Computed values

Calculations on ZrMoC (P31m) (on the lattice of TiMoC) with r2SCAN meta-GGA yield a mean nearest-neighbour distance of 2.090 Å and a mean bond length between the Zr site and its 3 nearest neighbours of 2.189 Å. Calculations on Pt1 Si1 Ti1 (F-43m) (at 2 GPa) with SCAN+rVV10 yield a computed min. direct gap of 2.095 eV. With r2SCAN meta-GGA, we obtain for Cd2 Mg1 O6 Zn3 (P1) an E_f of -1.66 eV/atom. With r2SCAN meta-GGA, we obtain for Br6 Cd1 Cs2 Sn1 (Fm-3m) an electron effective mass of 0.25 m0. Calculations on Ca1 Ir3 Rh1 Y1 (R3m) with r2SCAN meta-GGA yield a mean atomic volume of 17.7 Å3/atom. Calculations on Na2 O4 P1 Tl1 (I-42m) with HSEsol (remark: doubtful) yield a harmonic mean of the directional hole effective masses of 0.798 m0. With r2SCAN meta-GGA, we obtain for ZrRuTe (F-43m) an E_f of -0.83 eV/atom. With HSE06 hybrid DFT, we obtain for Ag3 Mg2 Sr1 (P6/mmm) a computed bandgap energy of 0.00 eV.